{"formula": "Pb4PtRh", "sg": "I422", "xc": "PET-OMat-S (machine-learned potential)", "single-crystal elastic constant C44 [GPa]": 12.40, "Poisson's ratio ν_H in the Hill approximation": 0.387, "longitudinal sound velocity v_l (polycrystalline) [km s⁻¹]": 2.756, "v_t (polycrystal) [km s⁻¹]": 1.182, "Debye temperature (elastic) [K]": 138.3}
{"formula": "Si5C2Ge3", "sg": "I-4m2", "xc": "PET-OMAD-S (machine-learned potential)", "single-crystal elastic constant C44 [GPa]": 75.01, "Poisson's ratio ν_H in the Hill approximation": 0.263, "H_V (empirical estimate) [GPa]": 9.498, "longitudinal sound velocity v_l (polycrystalline) [km s⁻¹]": 7.056, "v_t (polycrystal) [km s⁻¹]": 3.999, "Debye temperature (elastic) [K]": 523.8}
{"formula": "AlInSb2", "sg": "P-4m2", "xc": "DFT (PBE)", "single-crystal elastic constant C44 [GPa]": 30.71, "Poisson's ratio ν_H in the Hill approximation": 0.267, "longitudinal sound velocity v_l (polycrystalline) [km s⁻¹]": 3.954, "v_t (polycrystal) [km s⁻¹]": 2.228, "Debye temperature (elastic) [K]": 230.4}
{"formula": "TiZr2Hf2N5", "sg": "R-3m", "xc": "PET-MAD-S 1.6 (machine-learned potential)", "single-crystal elastic constant C44 [GPa]": 175.1, "Poisson's ratio ν_H in the Hill approximation": 0.240}
{"formula": "Zn2PI", "sg": "R3m", "xc": "SevenNet-l3i5+D3(BJ) (machine-learned potential)", "single-crystal elastic constant C44 [GPa]": 6.07, "Poisson's ratio ν_H in the Hill approximation": 0.339}
{"formula": "AuCu3", "sg": "P-6m2", "xc": "EAM (force field)", "single-crystal elastic constant C44 [GPa]": 22.55}
{"formula": "W2CSi", "sg": "P-6m2", "xc": "PET-MAD-S 1.6 (machine-learned potential)", "single-crystal elastic constant C44 [GPa]": 194.6, "Poisson's ratio ν_H in the Hill approximation": 0.275, "longitudinal sound velocity v_l (polycrystalline) [km s⁻¹]": 5.914, "v_t (polycrystal) [km s⁻¹]": 3.293, "Debye temperature (elastic) [K]": 470.4}
{"formula": "tungsten dinitride (WN2)", "sg": "P-6m2", "xc": "DFT (PBE)", "single-crystal elastic constant C44 [GPa]": 226.8, "Poisson's ratio ν_H in the Hill approximation": 0.229, "longitudinal sound velocity v_l (polycrystalline) [km s⁻¹]": 7.366, "v_t (polycrystal) [km s⁻¹]": 4.368, "Debye temperature (elastic) [K]": 677.8}